DFT results

Q: What does r2SCAN+rVV10 give for Al,Gd-codoped t-HfO2 (P42/nmc) with 6.25% Al and 6.25% Gd on the cation sublattice and 3.12% of O sites vacant for charge compensation (stress-free, one quasi-random Hf28Al2Gd2O62 cell) (remark: the tetragonal cell is distorted, and is tetragonal only on average)?
A: The mean Born dynamical charge of Al is 3.13 e, the mean Born dynamical charge of Hf is 5.15 e, the mean Born dynamical charge of Gd is 4.02 e and the mean Born dynamical charge of O is -2.56 e.

Q: What does r2SCAN+rVV10 give for tetragonal (P42/nmc) Hf0.5Zr0.5O2 with Al on 6.25% of the cation sites and P on 6.25% of the cation sites (stress-free, one quasi-random Hf14Zr14Al2P2O64 cell) (remark: the tetragonal cell is distorted, and is tetragonal only on average)?
A: The mean Born dynamical charge of Al is 3.21 e, the mean Born dynamical charge of Hf is 5.21 e, the mean Born dynamical charge of Zr is 5.31 e, the mean Born dynamical charge of P is 4.10 e and the mean Born dynamical charge of O is -2.53 e.